DFT results

Crystal & Symmetry & Functional & Long-wavelength index of refraction & ε$_{∞}$ & Real part of the complex refractive index at 589 nm & Birefringence Δn at long wavelengths & Birefringence at a wavelength of 589 nm & Threshold energy for direct absorption of 1 per micrometer [eV] \\
\hline
rhombohedral ZrSm$_{3}$Cs$_{3}$S$_{8}$ & R-3m & r2SCAN+rVV10 shifted to the HSE06 gap & 2.22 & 4.91 & 2.36 & 0.123 & 0.167 & 3.11 \\
monoclinic SnMn$_{2}$HgCl$_{8}$ & P2/m & r2SCAN+U+rVV10 shifted to the HSE06 gap & 2.03 & 4.11 & 2.12 & 0.020 & 0.029 & 2.91 \\